Within HISS, interstitial O in amorphous InGaZnO4 (cooled at 3 K/ps) (at a site where it rests at charge 0 as a peroxide ion, with O bonded to Zn at 2.08 Å, Ga at 2.20 Å, Zn at 2.21 Å, and O bonded to Ga at 1.93 Å, In at 2.20 Å) (remark: a learned potential made the glass; not checked against measurements, and a related check on crystals missed; one site in one model) is found to have a (2−/0) CTL below the CBM of 1.06 eV and a (2−/0) CTL above the VBM of 2.33 eV.